DFT results

crystal  symmetry  system  functional  result
Ruddlesden–Popper Sr3Ti2O7  I4/mmm  +1.6% biaxial strain in the (001) plane  r2SCAN+D3(BJ)-ATM  energy relative to the unstrained cell 6.218 meV/atom; mean in-plane stress, positive in tension 4.696 GPa
AlInAsSb  Pmm2  uniaxial strain ε = +2.4% along [010]  PBEsol  energy relative to the unstrained cell 3.636 meV/atom; uniaxial stress, positive in tension 1.692 GPa
SiGeCl4  Pmn21  +3% biaxial strain in the (100) plane  LDA  energy relative to the unstrained cell 3.124 meV/atom; mean in-plane stress, positive in tension 0.579 GPa
ordered ZnS0.25Se0.75  P3m1  -1.5% biaxial strain in (0001), no Poisson relaxation  PET-OMAD-S (machine-learned potential)  energy relative to the unstrained cell 4.827 meV/atom; mean in-plane stress, positive in tension -2.483 GPa
RbK3Ge2As4  Cm  uniaxial strain ε = +1% along [100]  MACE-MPA-0+D3(BJ) (machine-learned potential)  energy relative to the unstrained cell 0.308 meV/atom; uniaxial stress, positive in tension 0.322 GPa
AlMnF5  Immm  +2.4% (100) biaxial strain  CHGNet 0.3.0 (machine-learned potential)  energy relative to the unstrained cell 7.314 meV/atom; mean in-plane stress, positive in tension 3.813 GPa
copper germanium sulfide (Cu2GeS3)  Imm2  uniaxial strain ε = -2.25% along [010]  MACE-MPA-0 (machine-learned potential)  energy relative to the unstrained cell 2.738 meV/atom; uniaxial stress, positive in tension -2.079 GPa
α-silver gallium oxide  R-3m  uniaxial strain ε = -2% along [0001]  PBEsol  energy relative to the unstrained cell 6.195 meV/atom; uniaxial stress, positive in tension -8.175 GPa
Sr4Sb2O  I4mm  uniaxial strain ε = +1% along [001]  r2SCAN  energy relative to the unstrained cell 0.406 meV/atom; uniaxial stress, positive in tension 0.435 GPa
Cd3Zn3SeTe5  P3m1  +3% uniaxial strain along [0001]  r2SCAN  energy relative to the unstrained cell 6.290 meV/atom; uniaxial stress, positive in tension 2.194 GPa
AgPdLu2  P4/mmm  +1.5% uniaxial deformation along [110], cell otherwise fixed  PBEsol  energy relative to the unstrained cell 2.089 meV/atom; uniaxial stress, positive in tension 2.196 GPa
Al3As2Sb  P3m1  +1% (0001) biaxial strain  PET-MAD-S 1.6 (machine-learned potential)  energy relative to the unstrained cell 2.044 meV/atom; mean in-plane stress, positive in tension 1.290 GPa
Sc2HgSe2Te2  C2  +3% biaxial strain in (001), no Poisson relaxation  N12  energy relative to the unstrained cell 7.148 meV/atom; mean in-plane stress, positive in tension 1.190 GPa
AuLiH2  R-3m  uniaxial strain ε = -1.5% along [0001]  WC  energy relative to the unstrained cell 0.738 meV/atom; uniaxial stress, positive in tension -1.381 GPa
ordered Ga0.5Al0.5P  R-3m  +2% (0001) biaxial strain  SOGGA  energy relative to the unstrained cell 8.604 meV/atom; mean in-plane stress, positive in tension 3.368 GPa
MgNaBN2  I-4m2  uniaxial strain ε = -0.75% along [001]  SevenNet-l3i5 (machine-learned potential)  energy relative to the unstrained cell 0.161 meV/atom; uniaxial stress, positive in tension -0.451 GPa
Cu2PdFe  P4mm  uniaxial strain ε = +1% along [100]  EAM (force field)  energy relative to the unstrained cell 0.109 meV/atom; uniaxial stress, positive in tension 0.263 GPa
delafossite CuYO2  R-3m  uniaxial strain ε = +2% along [11-20]  LDA  energy relative to the unstrained cell 2.808 meV/atom; uniaxial stress, positive in tension 3.006 GPa
Ga2Te5  I4/m  +2.4% biaxial strain in the (001) plane  PET-MAD-S 1.6 (machine-learned potential)  energy relative to the unstrained cell 3.622 meV/atom; mean in-plane stress, positive in tension 0.689 GPa
Mg4LaY  F-43m  -1.5% biaxial strain in the (110) plane  PET-MAD-S 1.6 (machine-learned potential)  energy relative to the unstrained cell 2.975 meV/atom; mean in-plane stress, positive in tension -1.194 GPa
tantalum pentoxide (Ta2O5)  Cmmm  +3.6% shear, axes [100] and [010]  PET-MAD-S 1.6+D3(BJ) (machine-learned potential)  energy relative to the unstrained cell 0.685 meV/atom; shear stress 0.454 GPa
InPd  Pm-3m  uniaxial strain ε = +2.25% along [111]  MACE-MPA-0 (machine-learned potential)  energy relative to the unstrained cell 2.748 meV/atom; uniaxial stress, positive in tension 2.060 GPa
Al3CoSc3Ge2  P-62m  +1.5% (10-10) biaxial strain  SevenNet-l3i5 (machine-learned potential)  energy relative to the unstrained cell 3.770 meV/atom; mean in-plane stress, positive in tension 2.334 GPa
Zn3CdSe3Te  Pmm2  uniaxial strain ε = +1.2% along [010]  PET-OMat-S (machine-learned potential)  energy relative to the unstrained cell 0.710 meV/atom; uniaxial stress, positive in tension 0.713 GPa